First-principles data

Within r2SCAN+rVV10, Al2SiTe in I-42d, #122 is found to have an average on-site harmonic force constant for aluminum of 133 N/m, an average on-site harmonic force constant for silicon of 182 N/m and an average on-site harmonic force constant for tellurium of 114 N/m.